DFT results

Compound, Symmetry, Theory, Result
Al2ZrO5, #63, HISS, volume 11 Å³/atom
CO2-III, -, PBEsol+D3(BJ), hole mass (harmonic mean over directions) 3.169 m_e